DFT-r2SCAN gives Hf4GaSnN2 (P-6m2) a ΔH_f of -1.15 eV atom⁻¹.